Calculated properties

| crystal | space group | system | method | remark | (4+/3+) defect level above the top of the valence band [eV] | (4+/3+) defect level below the bottom of the conduction band [eV] | (3+/2+) defect level above the top of the valence band [eV] | (3+/2+) defect level below the bottom of the conduction band [eV] | (2+/+) defect level above the top of the valence band [eV] | (2+/+) defect level below the bottom of the conduction band [eV] |
|---|---|---|---|---|---|---|---|---|---|---|
| α-Si3N4 | P31c | P on N's site, site 6c at 0.0 0.69 0.04 | DD-RSH-CAM | further charges may be stable | 0.21 | 7.08 | 0.27 | 7.02 | 1.20 | 6.10 |